Simulation summary

formula; space group; method; result
triclinic TlSnS3 (thallium tin sulfide); P-1; r2SCAN+rVV10; "3p orbital population per S atom (occupied states) 4.5; occupied S 3p band center relative to the valence band maximum -2.49 eV"
monoclinic Mg2SnNb2O8 (magnesium tin niobium oxide); C2/c; r2SCAN; "2p orbital population per O atom (occupied states) 5.0; occupied O 2p band center relative to the valence band maximum -3.58 eV"
monoclinic La6Sn2TeSe3; C2/m; r2SCAN+rVV10; "4p orbital population per Se atom (occupied states) 4.5; normalized first moment of the occupied Se 4p projected density of states about E_F -4.12 eV"
rhombohedral Ca2BiSb (calcium bismuth antimonide); R3m; r2SCAN+rVV10; "5p orbital population per Sb atom (occupied states) 4.5; normalized first moment of the occupied Sb 5p projected density of states about E_F -2.47 eV"
triclinic C26H28O4; P-1; r2SCAN+rVV10; "2p orbital population per C atom (occupied states) 2.8; occupied C 2p band center relative to the valence band maximum -5.05 eV; 1s orbital population per H atom (occupied states) 0.7; occupied H 1s band center relative to the valence band maximum -5.67 eV; 2p orbital population per O atom (occupied states) 4.3; occupied O 2p band center relative to the valence band maximum -3.95 eV"
monoclinic Ba-In-Al compound Ba3In8Al3; C2/m; r2SCAN; "5p orbital population per Ba atom (occupied states) 5.9; normalized first moment of the occupied Ba 5p projected density of states about E_F -13.82 eV; 5s orbital population per In atom (occupied states) 1.2; normalized first moment of the occupied In 5s projected density of states about E_F -5.38 eV; 5p orbital population per In atom (occupied states) 2.2; normalized first moment of the occupied In 5p projected density of states about E_F -2.75 eV"
monoclinic potassium tetraiodoaurate; P2_1/c; r2SCAN+rVV10; "3p orbital population per K atom (occupied states) 6.0; occupied K 3p band center relative to the valence band maximum -13.16 eV; 5d orbital population per Au atom (occupied states) 9.4; occupied Au 5d band center relative to the valence band maximum -4.24 eV; 5p orbital population per I atom (occupied states) 5.3; occupied I 5p band center relative to the valence band maximum -1.72 eV"
rhombohedral K2HgCdBr6 (potassium mercury cadmium bromide); R3; r2SCAN+rVV10; "3p orbital population per K atom (occupied states) 6.0; occupied K 3p band center relative to the valence band maximum -12.21 eV; 5d orbital population per Hg atom (occupied states) 10; occupied Hg 5d band center relative to the valence band maximum -5.69 eV; 4d orbital population per Cd atom (occupied states) 10; occupied Cd 4d band center relative to the valence band maximum -7.41 eV"